DFT results

Task: estimate the PBEsol result for MnPd (P4/mmm, No. 123) (+0.75% [001] uniaxial strain).
Answer: average lateral strain -0.318 %

Task: estimate the PBEsol result for ordered Ge4BiAs0.5P1.5 (Pm, No. 6).
Answer: theoretical band gap 0.0 eV

Q: What does rVV10 give for Hf2NbTe6 (C2/m, No. 12)?
A: The compression modulus is 29 GPa.

Q: What does HSE06 give for FeMg6Ge2 (P-62m, No. 189) (under biaxial strain of -3% in the (11-20) plane)?
A: The density of states N(E) averaged over approximately EF ± 0.2 eV is 0.256 states/eV per atom, the degree of spin polarisation around EF is -21.96 % and the largest local magnetic moment (spin contribution) is 3.093 Bohr magnetons.

Q: What does HSE06 give for copper(I) azide (CuN3) (I4_1/amd, No. 141) (at 2 GPa)?
A: The theoretical minimum vertical band gap is 1.908 eV.
Experiment gives CuN3 (I41/a) at ambient pressure a band gap of 4.17 eV.

Task: estimate the rev-vdW-DF2 result for SnGeTe3 (P-31m) (-3% biaxial strain in the (0001) plane).
Answer: theoretical band gap 0.0 eV

Q: What does HSE06 give for Pb3SnS4 (P-1, No. 2) (42% unlike-species pairs, C2/m ordering)?
A: The lattice constant a is 4.193 angstrom, the length of lattice vector b is 7.262 angstrom, the c-axis length is 7.264 angstrom, the D_calc is 6.917 g cm⁻³ and the nearest-neighbor distance averaged over all atoms is 2.939 angstrom.

Q: What does PBEsol give for Zn3SeTe2 (C222, No. 21) (under biaxial strain of -1.5% in the (001) plane)?
A: The volume is 23 Å^3/atom.

Task: estimate the PET-OMat-S (machine-learned potential) result for Co3Pd2Si5 (P4/mmm, No. 123).
Answer: volume 12 Å^3/atom

Q: What does rev-vdW-DF2 give for InB4P3As2 (R3m, No. 160)?
A: The heat of formation is 0.0 eV/atom.

Task: estimate the PBEsol result for NaBaCdSb (P4/nmm, No. 129) (remark: doubtful).
Answer: density of states N(E) averaged over approximately EF ± 0.2 eV 0.341 states/eV per atom

Q: What does WC give for LaTaO4 (Cmc21) (remark: doubtful: it includes the strain energy of another functional's geometry)?
A: The heat of formation is -3.4 eV/atom.

Task: estimate the r2SCAN result for ordered Cd0.75Mg0.25S (R-3m, No. 166).
Answer: volume 20 Å^3/atom

Task: estimate the HSE06 result for WRu3FeSi5 (P4mm).
Answer: density of states N(E) averaged over approximately EF ± 0.2 eV 0.269 states/eV per atom

Task: estimate the M05 result for PbB2O3F2 (P31m, No. 157).
Answer: theoretical minimum vertical band gap 7.921 eV

Task: estimate the SOGGA result for Ca2Ni3CuSiGe (P3m1).
Answer: volume 17 Å^3/atom

Task: estimate the r2SCAN-L result for WCoNi6 (P4/mmm).
Answer: net spin moment 0.4 μB/atom

Task: estimate the HSE06 result for ScGe2SbTe5 (P3m1, No. 156).
Answer: theoretical minimum vertical band gap 0.697 eV and directionally averaged hole effective mass (harmonic mean) 0.154 m_e

Task: estimate the MACE-MPA-0 (machine-learned potential) result for Ru2NiAl4 (R-3m, No. 166).
Answer: volume 14 Å^3/atom

Q: What does PET-OMat-S (machine-learned potential) give for CaCo2Sn2 (I4/mmm) (remark: without LO-TO splitting)?
A: The top zone-centre optical mode is 242 1/cm.

Q: What does r2SCAN give for GaAl2B2Sb5 (R3m, No. 160)?
A: The lattice constant a is 4.107 angstrom, the c-axis length is 101.8 angstrom, the D_calc is 5.051 g cm⁻³, the nearest-neighbor distance averaged over all atoms is 2.454 angstrom, the shortest center-to-vertex distance in the B coordination polyhedron is 2.277 angstrom and the longest B bond length in the first coordination shell is 2.469 angstrom.

Task: estimate the HSE06 result for PtAlIn (P4/nmm, No. 129) (+1.5% [100] uniaxial strain).
Answer: volume 19 Å^3/atom

Q: What does r2SCAN+rVV10 give for Sr2ScIn3O8 (R-3m)?
A: The electron band mass is 0.33 m_e.

Task: estimate the PBEsol+D3(BJ) result for Cd3Mg2STe4 (Cm) (remark: doubtful).
Answer: directionally averaged hole effective mass (harmonic mean) 0.276 m_e